DFT results

DFT-PBEsol run on MgBeZn2O4 (I-42m) finished: incompressibility = 154 GPa
DFT-PBEsol run on RuRhPtAl3 (Amm2) finished: incompressibility = 215 GPa
PET-OMAD-S (machine-learned potential) run on Sc2HfN3 (Immm) finished: incompressibility = 211 GPa
MACE-MPA-0 (machine-learned potential) run on Cd2Zn3SSe4 (Cm) finished: incompressibility = 50 GPa
DFT-PBEsol run on Ta2NbPt (Fm-3m) finished: incompressibility = 232 GPa
DFT-r2SCAN run on Pt4SeS3 (I-42m) finished: incompressibility = 137 GPa
DFT-PBEsol run on Mg4CuZn (I422) finished: incompressibility = 55 GPa
PET-OMAD-S (machine-learned potential) run on cubic dimagnesium germanide finished: incompressibility = 49 GPa [lab value: bulk modulus 54.6 GPa (Voigt average from measured stiffnesses)]
DFT-PBEsol run on InB4Sb5 (Imm2) finished: incompressibility = 84 GPa
rVV10 run on Au4S4I3Br (P1) (remark: doubtful: it relaxed to a cell whose proportions differ from the given one's by over 8%) finished: incompressibility = 26 GPa
DFT-r2SCAN run on La2Lu3ZrGa4 (C222) finished: incompressibility = 65 GPa
rev-vdW-DF2 run on Rb2CaBr2I2 (I4/mmm) finished: incompressibility = 16 GPa